First-principles data

formula; symmetry; method; result
AuP2O6; C2/c; DFT (r2SCAN); "effective electron mass at 23° to the [101] direction 26 m0; effective electron mass in the b direction 30 m0"
Ba8As3PCl4; R-3m, #166; r2SCAN+rVV10; "ab-plane effective electron mass 0.49 m0; electron effective mass along c 0.46 m0"
KTlZnF6; P-31c, #163; DFT (r2SCAN); "ab-plane effective electron mass 0.78 m0; electron effective mass along c 1.2 m0"
(C6H4O2)(C6I2F4); P-1, #2; r2SCAN+rVV10; "electron effective mass at 6° from the b axis 1.5 m0; conduction-band effective mass at 6° from the normal to the (001) plane 11 m0"
Cs4KReO6; C2/m, #12; DFT (r2SCAN); "effective electron mass at 9° to the [101] direction 0.75 m0; effective electron mass in the b direction 1.1 m0; effective electron mass at 7° to the [10−1] direction 1.7 m0"
K5BaNbP4; Cc, #9; r2SCAN+rVV10; "effective electron mass in the b direction 2.4 m0; conduction-band effective mass at 17° from the normal to the (001) plane 3.0 m0; effective electron mass at 17° to the a direction 3.9 m0"
LaZn3As3; Pnma, #62; DFT (r2SCAN); "electron effective mass along c 0.27 m0; effective electron mass in the b direction 0.29 m0; electron effective mass along [100] 0.58 m0"
Bi2OF4; C2/c, #15; DFT (r2SCAN); "conduction-band effective mass at 14° from the normal to the (001) plane 0.62 m0; effective electron mass at 14° to the a direction 1.4 m0; effective electron mass in the b direction 4.8 m0"
Cs4NiP2S8; P-1, #2; r2SCAN+rVV10; "effective electron mass at 3° to the [10−1] direction 1.7 m0; effective electron mass at 21° to the [101] direction 23 m0"
MgPSeS2; C2/m, #12; r2SCAN+rVV10; "electron effective mass along [100] 0.41 m0; effective electron mass in the b direction 0.49 m0; effective electron mass along c* 4.2 m0"
Li2MoBr6; R-3, #148; r2SCAN+U+rVV10; "ab-plane effective electron mass 1.3 m0; electron effective mass along c 0.97 m0"
BaCuScSeS2; Cmcm, #63; DFT (r2SCAN); "electron effective mass along [100] 0.43 m0; electron effective mass along c 1.4 m0; effective electron mass in the b direction 1.5 m0"
RbAgPtBr6; P312, #149; r2SCAN+rVV10; "ab-plane effective electron mass 5.3 m0; electron effective mass along c 3.4 m0"
Ca2MnZrO6; P21/c, #14; r2SCAN+U; "electron effective mass along [100] 0.48 m0; effective electron mass in the b direction 0.51 m0; effective electron mass along c* 12 m0"
Ra2SnO4; I4/mmm, #139; DFT (r2SCAN); "ab-plane effective electron mass 0.33 m0; electron effective mass along c 0.32 m0"
SrAgSeF; P4/nmm, #129; DFT (r2SCAN); "ab-plane effective electron mass 0.29 m0; electron effective mass along c 0.42 m0"